Computed values

[r²SCAN-D4 on a saddle from the learned potential OrbMol-v2] vapor-phase conversion of Ir(CH2CHCH2)(CO)3 into IrH2(CH2CHCH2)(CO)3 via H2 oxidative addition (remark: not checked against measurements; DFT didn't confirm this saddle): transition-state energy without ZPE or thermal corrections vs. the free reactants (singlet route, step 1 of 2) = 62.8 kJ mol⁻¹, transition-state energy without ZPE or thermal corrections vs. the free reactants (singlet route, step 2 of 2) = 54.0 kJ mol⁻¹
[r²SCAN-D4 on a saddle from the learned potential OrbMol-v2] gas-phase abstraction pathway from TaBr5 + GeH3 to TaBr4 + GeH3Br (remark: not checked against measurements; DFT didn't confirm this saddle; strong spin-orbit coupling is left out): ΔE_el(TS) vs. isolated reactants for the S = 1/2 path = -51.4 kJ mol⁻¹
[r²SCAN-D4 on a saddle from the learned potential OrbMol-v2] metathesis reaction Mo(CH2CHCH2)4 + AlH3 → MoH(CH2CHCH2)3 + AlH2(CH2CHCH2) in the gas phase (remark: not checked against measurements; DFT didn't confirm this saddle): transition-state energy without ZPE or thermal corrections vs. the free reactants (singlet route, step 2 of 2) = -44.2 kJ mol⁻¹